| Formula | Space group | System | Functional | Remark | Result |
|---|---|---|---|---|---|
| α-quartz SiO2 | P3221 | Mg on Si's site next to P on Si's site, net spin 1 μB at charge -2 and 0 μB at charge -3 | HSE06 | one charge is never the lowest (negative U); the pair isn't bound at some charges; an unsure charge correction | trap level E_t − E_v (2-/3-) 6.60 eV; trap depth E_c − E_t (2-/3-) 1.22 eV |
| rutile SnO2 | P42/mnm | arsenic on the oxygen site, charge +3, As relaxed off the site, like an interstitial beside a vacancy, no free-carrier scattering, 1e20 defects/cm³ | r²SCAN + T-matrix and Boltzmann transport | this method missed its lab check on dopants that give free carriers; the defect's scattering is probably a little low | average rate of phonon scattering by defects at 1.5 THz 22 ns⁻¹; average rate of phonon scattering by defects at 2 THz 160 ns⁻¹; average rate of phonon scattering by defects at 3 THz 200 ns⁻¹; average rate of phonon scattering by defects at 4 THz 160 ns⁻¹; average rate of phonon scattering by defects at 6 THz 180 ns⁻¹; average rate of phonon scattering by defects at 8 THz 180 ns⁻¹ |
| ordered Mg0.5Zn0.5Se | P-4m2 | hydrogen on the selenium site, an ordered alloy, with the pure elements as reservoirs | rev-vdW-DF2 with HSE06 band edges | not checked against measurements | E_form (E_F at midgap) 2.54 eV; equilibrium charge state for a mid-gap Fermi level 1 e |
| amorphous 1:1:2 indium-gallium-zinc oxide | - | Ga atom (bonded to 4 O; 3.41 Å from the defect) at an O vacancy holding one H (charge +1; as H on metal; the missing O was bonded to 1 In and 2 Zn; nearest metals Zn at 1.9 Å, Zn at 1.9 Å, In at 2.8 Å, Ga at 3.2 Å and Ga at 3.4 Å) | r²SCAN | not checked against measurements; a learned potential made the glass; without the cell's charged background, about 0.2 eV higher per unit of positive charge; with the core hole its sign may differ | initial-state Ga 1s core-level shift (CLS) from the mean Ga binding energy in the defect-free film 0.03 eV; initial-state ΔBE(Ga 1s) vs. the same atom without the defect 0.04 eV |
| Rh(CH2CHCH2)(ads) on (Al,Rh)-terminated RhAl(110) with Cl preadsorbed at 3.0 nm⁻² | - | 1.01 nm² cell | r²SCAN+rVV10//rev-vdW-DF2 | the same calculation in rev-vdW-DF2 missed its lab check on clean surfaces; the layer rearranges into a higher form than its reference, and a lower one may exist | formation energy (reference species: Rh(s), CH4(g), H2(g)) 3.18 eV; ΔE_ads relative to the clean surface (positive = weaker adsorption) 0.03 eV |
| (2×2)-O/Ru(0001) (0.25 ML, hcp hollow) | - | F atom (bonded to Ta; one of 4 alike) of intact adsorbed TaF5, coverage 0.99 per nm² | r²SCAN ΔSCF on r²SCAN+rVV10 geometries | not checked against measurements | ΔE_B(F 1s) + Φ(adsorbate-free surface), relative to the average over 5 F bonded to Ta in gaseous TaF5 -3.33 eV; initial-state part of the F 1s shift (relative to F bonded to Ta in gaseous TaF5, a mean over 5 such atoms, after adding the adsorbate-free surface's work function) -0.99 eV; final-state (screening) part of the F 1s shift (relative to F bonded to Ta in gaseous TaF5, a mean over 5 such atoms, after adding the adsorbate-free surface's work function) -2.34 eV |
| zinc-blende Si0.5Ge0.5 | - | tungsten on the silicon site, an ordered alloy, charge 0, spin 1, about Td symmetry, nucleus: W with 4 Ge at 2.48 to 2.49 Å, part of the defect and with the most spin | r²SCAN on HSE06 geometries | - | Voronoi atomic spin population ρ 1.686 electrons |
| lone Br atom on free-standing graphene with a 90°-rotated C-C bond (Stone-Wales defect) | - | - | r²SCAN+rVV10 | bonds of the sheet break open; the atom probably desorbs more easily than it passes | zero-point energy correction to the permeation barrier from the adsorption site 0.03 eV |
| diffusion of the pair of substitutional Cl and a vacancy on Ni sites along the Σ7 (321)[-111] symmetric tilt grain boundary in CsCl-type NiAl | - | - | PBEsol | not checked against measurements | defect segregation energy with respect to bulk NiAl (negative = bound) -1.62 eV |
| Al_Sn point defect in unsupported puckered 2D SnS | - | - | HSE06 | - | thermodynamically stable charge state with the Fermi level at mid-gap 1 e; largest stable q (signed) 1 e; lowest stable charge state -1 e |
| dissociation of adsorbed CHCHCHCHC into adsorbed CHCHCHC and CH on Al/Cu-terminated η2-CuAl(001) (axis setting b < c < a) | - | - | harmonic transition-state theory on r²SCAN+rVV10//rev-vdW-DF2 | the same calculation in rev-vdW-DF2 missed its lab check on barriers | decadic logarithm of the forward rate coefficient in s⁻¹ at 200 °C -3.7; decadic logarithm of the forward rate coefficient in s⁻¹ at 300 °C -0.8; decadic logarithm of the forward rate coefficient in s⁻¹ at 400 °C 1.2; log10 of the reverse rate constant in s⁻¹ at 300 °C, per site at unit coverages 1.3 |
| Si | Fd-3m | Bi replacing Si at a full screw dislocation, Burgers vector 1/2⟨110⟩, line along ⟨110⟩, core structure: glide set, reconstructed with a double period, one defect per 15.4 Å of line | r²SCAN | not checked against measurements | Fermi level above the bulk VBM at which the defect at the core changes between charge states +1 and 0 0.47 eV |
| O vacancy with 2 H added, near the interface between amorphous SiO2 and the amorphous InGaZnO4 beneath it (model 2) | - | 3.2 Å into the amorphous InGaZnO4 from interface 1 | HISS | one site in one model; the defect moves or rebonds away from this site; a lower state of another sort isn't counted; an unsure charge correction; a lower structure may be missing; the passivant doesn't stay bonded at the defect; its depth differs with its charge; not checked against measurements | E_B (positive = exothermic binding) from 2 atomic H, same charge +2 on both sides of the reaction 5.11 eV |
| TiSi2 | Fddd | randomly distributed Sn_Si substitutional defects, 6.2 per 100 lattice sites, or 9% of the Si sites | PBEsol | - | smallest nearest-neighbour separation between tin atoms 2.76 Å; minimum Sn–Ti nearest-neighbor distance 2.60 Å; minimum Sn–Si nearest-neighbor distance 2.62 Å; smallest nearest-neighbour separation between titanium atoms 2.99 Å; minimum Ti–Si nearest-neighbor distance 2.48 Å; smallest nearest-neighbour separation between silicon atoms 2.40 Å |
| tetragonal ZrO2 (P42/nmc) whose cation sites are 3.12% La and 3.12% Sc and whose O sites are 1.56% vacant for charge compensation | - | stress-free, one quasi-random Zr30LaScO63 cell | LDA | the same calculation in r2SCAN+rVV10 missed its lab check | average low-frequency dielectric constant at constant strain 39.5; lowest principal clamped static permittivity ε^S 22.5; intermediate principal clamped static permittivity ε^S 46.3; largest principal static dielectric constant at fixed strain 49.8 |
| gaseous Ti(SiMe3)(OMe)3⁻ | - | doublet, anion of: trimethoxo(trimethylsilyl)titanium | ωB97X-D3(BJ) | - | stockholder (Hirshfeld) charge on Ti 0.39 e; Hirshfeld q(SiMe3) -0.39 e; lowest Hirshfeld group charge among the methoxy ligands -0.37 e; highest charge on one methoxido ligand from Hirshfeld population analysis -0.32 e; spin population (Hirshfeld) of the titanium atom 0.89; Hirshfeld spin population of the SiMe3 ligand 0.04 |